binary-encounter-Bethe (BEB) theory on G0W0 levels//ωB97X-D3(BJ) run on gaseous InBr, name: indium monobromide (remark: this method missed its lab check) finished: peak total electron-impact ionization cross section = 9.27 Å²
binary-encounter-Bethe (BEB) theory on G0W0 levels//ωB97X-D3(BJ) run on gaseous GaBr3(OMe2), name: tribromo(dimethyl ether)gallium (remark: this method missed its lab check) finished: peak total electron-impact ionization cross section = 23.0 Å²
binary-encounter-Bethe (BEB) theory on G0W0 levels//ωB97X-D3(BJ) run on gaseous SiCl(NMe2)2, name: chlorobis(dimethylamido)silicon (remark: this method missed its lab check) finished: peak total electron-impact ionization cross section = 23.9 Å²
binary-encounter-Bethe (BEB) theory on G0W0 levels//ωB97X-D3(BJ) run on gaseous SiCl2(NEt2), name: dichloro(diethylamido)silicon (remark: this method missed its lab check) finished: peak total electron-impact ionization cross section = 23.9 Å²
binary-encounter-Bethe (BEB) theory on G0W0 levels//ωB97X-D3(BJ) run on gaseous Ru(MeCp)2, name: bis(methylcyclopentadienyl)ruthenium (remark: not checked against measurements) finished: peak total electron-impact ionization cross section = 38.4 Å², electron energy at the peak of the ionization cross section = 70 eV
binary-encounter-Bethe (BEB) theory on Hartree-Fock orbitals with an ωB97M-V threshold run on gaseous Mg(thd)2, name: bis(2,2,6,6-tetramethyl-3,5-heptanedionato)magnesium (remark: this method missed its lab check) finished: peak total electron-impact ionization cross section = 59.4 Å²
binary-encounter-Bethe (BEB) theory on G0W0 levels//ωB97X-D3(BJ) run on gaseous RhCl2Br, name: bromodichlororhodium (remark: not checked against measurements; a ground state's spin is unsure) finished: peak total electron-impact ionization cross section = 16.7 Å², electron energy at the peak of the ionization cross section = 70 eV
binary-encounter-Bethe (BEB) theory on G0W0 levels//ωB97X-D3(BJ) run on gaseous PhOMe, name: anisole (remark: this method missed its lab check) finished: peak total electron-impact ionization cross section = 18.6 Å²